Q: What does r2SCAN give for diffusion of the O vacancy along the Σ13 (510)[001] symmetric tilt grain boundary in rock-salt MgO (q = 0) (remark: not checked against measurements; not relaxed in its magnetic state)?
A: The migration barrier along [001] is 3.22 eV, the migration barrier along [1-50] is 3.69 eV, the minimum migration barrier over directions, relative to the bulk value is -1.45 eV and the migration barrier in the easiest direction minus the bulk's, plus the segregation energy is -2.20 eV.

Task: estimate the optB88-vdW//rev-vdW-DF2 result for the reaction Ni(CH2CHCH2)(Cp)* → Ni(Cp)* + CH2CHCH2* on Al/Ni-terminated NiAl(110) precovered with 2.1 CH2CHCH2 per nm² (A = 0.94 nm²) (remark: the same calculation in rev-vdW-DF2 missed its lab check on clean surfaces' barriers; DFT didn't follow the whole path; the clean surface's value is doubtful).
Answer: change in transition-state energy from the clean surface, with both energies relative to the gas -0.51 eV

Task: estimate the optB88-vdW//rev-vdW-DF2 result for SiCl2N(C(CH3)(NCH3))(CH3)* → SiClN(C(CH3)(NCH3))(CH3)* + Cl* on Si-terminated RhSi(011) (MnP-type, b < a < c) (remark: the same calculation in rev-vdW-DF2 missed its lab check).
Answer: reaction barrier measured from the adsorbed reactant 0.07 eV

Task: estimate the PBEsol result for a substitutional beryllium impurity at the indium site (Be_In) in zinc blende indium arsenide in F-43m (charge state -1) (remark: the host's gap nearly or wholly closes in this functional).
Answer: longitudinal force constant Φ_L(Be–As) for the 4 As atoms nearest to Be 3.1 eV/Å²

Task: estimate the HISS result for a Si vacancy near the interface of Si4O5N2 on Si(001) (1.8 Å into the Si from interface 2, at a site bonded to 4 Si) (remark: one site in one model; one charge is only metastable; includes a wider rearrangement of the stack; not converged with the cell's size; the same calculation in HSE06 missed its lab check).
Answer: Fermi energy relative to the Si VBM at which charge states -1 and -2 are equally stable 1.62 eV

Q: What does RPBE ΔSCF on r2SCAN+rVV10 geometries give for a surface Ti atom (bonded to H and 7 Si, and to Si of the adsorbate; level with the adsorbate-free surface's top heavy atom) beside reacted Si2H6 (split into 2 × SiH3 (on Si and Ti)) on bare C54-TiSi2(001) (coverage 0.64 per nm²) (remark: its lab check passed, but had no case like this; the thin slab distorts; the surface is metastable, as it has a lower form; other products may be lower)?
A: The Ti 2p3/2 CLS relative to the substrate component is 0.52 eV.

Q: What does r2SCAN give for an O atom (bonded to 3 Ga; 2.67 Å from the defect) at an O vacancy holding two H (charge +2; as one H on metal and a hydroxyl; the missing O was bonded to 1 In, 2 Ga and 1 Zn; nearest metals Zn at 1.8 Å, In at 2.0 Å, Ga at 2.4 Å, Ga at 2.8 Å and Ga at 3.2 Å) in amorphous In-Ga-Zn-O (In:Ga:Zn = 1:2:1) (remark: not checked against measurements; a learned potential made the glass; includes a lasting rearrangement of the glass; without the cell's charged background, about 0.2 eV higher per unit of positive charge; with the core hole its sign may differ)?
A: The initial-state chemical shift of the O 1s binding energy from its mean in the defect-free film is 0.33 eV and the initial-state O 1s core-level shift (CLS) from the same atom's binding energy in the pristine structure is 0.14 eV.

Task: estimate the B3LYP-D4/C-PCM result for the intermediate in the aqueous cleavage of the Si-O bond of Si(CH=CH2)(OH)2-OSiH3 (a cluster model of a low-k film or a silane's monolayer) by HF2⁻ (3 further explicit waters, etchant at 1 mol/L, associative path; at this point: adduct).
Answer: d(Si–O) for the bond to the leaving group 1.727 Å, d(Si–F) of the new bond 1.823 Å and ∠(new ligand–central atom–leaving group) 174 °

Task: estimate the r2SCAN-D4/SMD//B3LYP-D4 result for the aqueous cleavage of the Si-Ge bond of Si(GeH3)2F-GeH3 (a cluster model of SiGe) by HF2⁻ (3 further explicit waters, etchant at 1 mol/L, associative path) (remark: this method missed its lab check; rough, as its top isn't a saddle; ωB97M-V's barriers for Ge and SiGe are far above those from measured etch rates).
Answer: effective activation Gibbs energy at 25 °C (maximum rise above the lowest preceding minimum, reactants included) 63.1 kJ mol⁻¹ and log10(k_Eyring/s⁻¹) per bond at 25 °C with 1 mol/L etchant 1.7

Task: estimate the PBE0-D3(BJ)//ωB97X-D3(BJ) result for the gas-phase oxidative addition NbCp(CO)3 + SiH4 → NbH(SiH3)Cp(CO)3 (remark: the same calculation in ωB97M-V missed its lab check on activation energies).
Answer: H(TS) − ΣH(isolated starting reactants) at 298 K for step 2 of 2 on the singlet path -91.2 kJ mol⁻¹

Task: estimate the r2SCAN on r2SCAN+rVV10 geometries result for a freestanding (001)-oriented Hf0.5Zr0.5O2 thin film 6 cation layers thick, cut from the ferroelectric orthorhombic Pca2_1 phase (polar axis [001], Hf planes alternating with Zr planes, 1×2 cell, 1 × (O²⁻ adsorbed on the + face, O²⁻ removed from the − face) per 53 Å² cell) (remark: not checked against measurements).
Answer: bulk energy of the parent phase with respect to monoclinic P21/c bulk 55.3 meV per cation

Q: What does ωB97M-V//ωB97X-D3(BJ) give for the gas-phase ion-pair formation e⁻ + LaFCl2 → LaFCl⁺ + Cl⁻ + e⁻ (remark: not checked against measurements)?
A: The thermochemical reaction threshold ΔE(0 K) is 7.53 eV.